First-principles data

## Ti₃SnN in Cmcm, No. 63
r2SCAN meta-GGA results
bulk modulus: 148 GPa

## Ba3MoO6 in P21/c
G0W0@r2SCAN results
G₀W₀ onset energy for fast impact ionization by hot electrons: 9.76 eV
one-shot GW band gap adopted for the impact-ionization rate calculation: 3.93 eV
onset energy of fast impact ionization for holes (G0W0): 10.3 eV
G_0W_0 lifetime τe at E − E_CBM = 15 eV: 1.20 fs